conversion of adsorbed CCHO and adsorbed oxygen into adsorbed CCO and adsorbed OH on Ru(10-11)
functional: rev-vdW-DF2
remark: this method missed its lab check
activation energy Ea (reference: reactants adsorbed separately): 1.64 eV

reaction Mo(CH2CHCH2)* + H* → Mo* + CH3CHCH2* on Mo(321)
functional: RPBE//rev-vdW-DF2
remark: the saddle is only one stage's, and another may be higher; DFT didn't follow the whole path
activation energy Ea (reference: reactants adsorbed separately): 1.24 eV